Simulation summary

Compound; Symmetry; System; Method; Range of the initial-state estimates of F 1s over the sites [eV]
Ba2ZnTeF4; Pm, no. 6; element: F; r2SCAN, initial state alone; 0.85